{"compound": "indium vanadate-V", "system": "rhodium substituting for indium, 1 in every 4 substituted", "method": "rSCAN", "calculated widest gap in the density of states around E_F [eV]": 1.026, "calculated energy gap between occupied and unoccupied states [eV]": 1.026}
{"compound": "orthorhombic PbCd7S8", "space_group": "Amm2, No. 38", "method": "HSE", "calculated widest gap in the density of states around E_F [eV]": 1.418, "calculated energy gap between occupied and unoccupied states [eV]": 1.418}
{"compound": "monoclinic Y2ScIn3Se6", "space_group": "C2/m, No. 12", "system": "lead substituting for indium (site 2 of 2), 1 in every 12 substituted", "method": "GGA-PBEsol", "calculated widest gap in the density of states around E_F [eV]": 0.291, "calculated energy gap between occupied and unoccupied states [eV]": 0.000}
{"compound": "stannite Cu2HgGeS4", "space_group": "I-42m", "system": "Te substituting for S, 1 in 16", "method": "HSE", "calculated widest gap in the density of states around E_F [eV]": 0.982, "calculated energy gap between occupied and unoccupied states [eV]": 0.982, "measured": "undoped Cu2HgGeS4 (high-temperature orthorhombic, Pmn21): band gap = 1.6 eV"}
{"compound": "beta-nickel(II) pyrophosphate", "method": "DD-r2SCANH", "remark": "not the ground state", "calculated widest gap in the density of states around E_F [eV]": 6.304, "calculated energy gap between occupied and unoccupied states [eV]": 6.304, "highest spin magnetic moment among all atomic sites [μ_B]": 1.809}
{"compound": "tetragonal KAg2PSe4", "space_group": "I-42m, No. 121", "system": "antimony substituting for phosphorus, 1 in every 4 substituted", "method": "DSH", "calculated widest gap in the density of states around E_F [eV]": 1.631, "calculated energy gap between occupied and unoccupied states [eV]": 1.631}
{"compound": "tetragonal Ca4BiTe2Br", "space_group": "I4/mmm, No. 139", "system": "phosphorus substituting for bismuth, 1 in every 5 substituted", "method": "B3LYP+SOC", "calculated widest gap in the density of states around E_F [eV]": 2.144, "calculated energy gap between occupied and unoccupied states [eV]": 2.144}
{"compound": "CsGdS2", "space_group": "R-3m", "method": "r²SCAN", "calculated widest gap in the density of states around E_F [eV]": 2.255, "calculated energy gap between occupied and unoccupied states [eV]": 2.255}
{"compound": "triclinic Ga3Al3PAs5", "space_group": "P1, No. 1", "system": "neutral gallium antisite on the aluminum site (site 2 of 3), periodic cell with 24 atoms", "method": "MS2", "calculated widest gap in the density of states around E_F [eV]": 1.547, "calculated energy gap between occupied and unoccupied states [eV]": 1.547}
{"compound": "MgCdZnO3", "space_group": "P-4m2", "system": "N substituting for O (next to 2 Cd and 2 Zn), 1 in 24", "method": "r2SCAN+rVV10", "calculated widest gap in the density of states around E_F [eV]": 0.308, "calculated energy gap between occupied and unoccupied states [eV]": 0.308}
{"compound": "trigonal actinium(III) oxide", "space_group": "P-3m1, No. 164", "system": "neutral oxygen vacancy (4-fold site), periodic cell with 30 atoms", "method": "DSH", "calculated widest gap in the density of states around E_F [eV]": 3.761, "calculated energy gap between occupied and unoccupied states [eV]": 1.897}
{"compound": "BaAg2SnS2Se2", "space_group": "C2", "method": "HSE", "calculated widest gap in the density of states around E_F [eV]": 1.188, "calculated energy gap between occupied and unoccupied states [eV]": 1.188}
{"compound": "rhombohedral MgHg2Zn2S5", "space_group": "R3m, No. 160", "system": "neutral magnesium antisite on the zinc site (site 2 of 2), periodic cell with 30 atoms", "method": "r²SCAN", "calculated widest gap in the density of states around E_F [eV]": 1.190, "calculated energy gap between occupied and unoccupied states [eV]": 1.190}
{"compound": "Rb2CaCdF6", "space_group": "Fm-3m", "system": "Hg substituting for Cd, 1 in 4", "method": "HSE", "calculated widest gap in the density of states around E_F [eV]": 5.783, "calculated energy gap between occupied and unoccupied states [eV]": 5.783}
{"compound": "In2TeS", "system": "P substituting for S in a sheet, 1 in 9", "method": "HSE", "remark": "doubtful", "calculated widest gap in the density of states around E_F [eV]": 0.829}
{"compound": "cation-ordered rock-salt lithium orthoniobate", "system": "phosphorus substituting for oxygen (next to 5 Li and 1 Nb), 1 in every 16 substituted", "method": "HSE", "calculated widest gap in the density of states around E_F [eV]": 1.799, "calculated energy gap between occupied and unoccupied states [eV]": 1.799, "total spin moment m_s of the cell [μ_B]": 1, "highest spin magnetic moment among all atomic sites [μ_B]": 0.472}